Simulation summary

## HfS2 (R-3m, No. 166), 2D form, thickness of 3 layers
HSE06+D3 results
cleavage energy: 0.24 J m-2

## Mo2ReSe6 (Cm, No. 8), 2D form, thickness of 2 layers
r²SCAN+D3(BJ) results
cleavage energy: 0.49 J m-2